Task: estimate the r2SCAN+SOC result for the (1 0 0) facet of Nb₂WSi₂ (P4/mbm) (6.6 Å thick layer).
Answer: electron affinity χ 4.4 eV

Q: What does DFT (r2SCAN) give for Mo₆PtNi (P4/mmm)?
A: The electronic DOS in a window of about ±0.4 eV centered on the Fermi energy is 0.849 states/eV per atom.

Q: What does SevenNet-0 (machine-learned potential) give for the (1 1 0) facet of Mg₂YAg (F4̄3m) (7.4 Å thick layer)?
A: The surface formation energy is 0.6 J m-2.

Task: estimate the DFT-PBEsol result for the (101̄0) facet of Ca₄Zn₃Sn (R3̄m) (6.0 Å thick layer).
Answer: theoretical VBM–CBM gap 0.0 eV